First-principles data

single molybdenum adatom on the (111) surface of copper with quarter-monolayer sulfur coverage by r2SCAN+rVV10 (remark: not checked against measurements; the added element's arrangement is assumed) => lowest hopping diffusion barrier 1.270 eV
third transition state in the aqueous cleavage of the Ge-Cl bond of Ge(OH)3-Cl by HF, 3 further explicit waters, etchant at 1 mol/L, associative path; at this point: Ge-Cl breaks and H transfer by B3LYP-D4/C-PCM => Ge–Cl_LG distance (LG: leaving group) 2.454 Å, absolute value of the imaginary frequency 447 cm-1